{"formula": "Al2PAs", "sg": "R3m, #160", "case": "Ga_Al center (next to 4 As), on 1 of 16 sublattice sites", "xc": "PET-OMat-S (machine-learned potential)", "substitution energy [eV]": 0.31}
{"formula": "AgCdIn", "sg": "Fmmm", "xc": "LDA", "remark": "without LO-TO splitting", "highest zone-center phonon [cm⁻¹]": 225}
{"formula": "rock-salt yttrium antimonide", "sg": "Fm-3m, #225", "case": "Sn_Sb center, Sn doping level: 25%", "xc": "r2SCAN+rVV10", "density of states within about 0.4 eV of the Fermi level [states/eV per atom]": 0.310}
{"formula": "Si", "sg": "C2/m", "case": "(001) surface, 7.9 Å film, hydrogen-capped", "xc": "TPSS", "electron affinity [eV]": 3.92}